Computed values

DFT (r2SCAN) run on Ga3Al2N4P (Cm, monoclinic), germanium-for-gallium substitution (GeGa) (next to 4 N), on 1 of 9 sublattice sites finished: lattice constant a = 5.665 Å, lattice constant b = 3.270 Å, lattice constant c = 13.71 Å, mean distance from the doped site to its 4 nearest neighbours = 1.924 Å, change in volume per atom = 0.592 %